First-principles data

We ran SevenNet-l3i5 (machine-learned potential) on Cd<sub>2</sub>HgF<sub>6</sub> (space group Immm) (-2% (100) biaxial strain) and found that its V/N is 14.0 Å3/atom.
When Pb<sub>2</sub>TiHfO<sub>6</sub> (space group P4/mmm) is calculated with AM05 (remark: doubtful: it includes the strain energy of another functional's geometry), the ΔE<sub>f</sub> is -2.45 eV per atom.
When Cs<sub>3</sub>NbO<sub>8</sub> (space group I-42m) is calculated with MACE-MPA-0 (machine-learned potential), the ΔE<sub>f</sub> is -1.54 eV per atom.
We ran PBE on Zr<sub>2</sub>SnPtS<sub>8</sub> (space group C2/m) (+1.2% (100) biaxial strain) and found that its calculated direct band gap is 0.719 eV.
We ran LAK on PtCoAl<sub>2</sub> (space group P4/mmm) and found that its net magnetic moment μ is 0.24 μB per atom.
When VFeSi (space group F-43m) is calculated with PET-OMat-S (machine-learned potential), the V/N is 13.6 Å3/atom.
We ran PBEsol on ZrCd<sub>2</sub> (space group I4/mmm) and found that its lattice parameter a is 3.119 Å, its cell length c is 12.63 Å, its mass per unit volume is 8.549 g/cm3, its ⟨d<sub>NN</sub>⟩ is 3.028 Å, its minimum first-shell coordination distance d<sub>min</sub> of Zr is 3.069 Å and its distance from Zr to its farthest first-shell neighbor is 3.119 Å.
We ran AM05 on TiCrSb<sub>2</sub> (space group P-3m1) (remark: doubtful) and found that its electronic DOS in a window of about ±0.2 eV centered on the Fermi energy is 0.571 states/eV per atom and its spin polarization near the Fermi level is 2.18 %.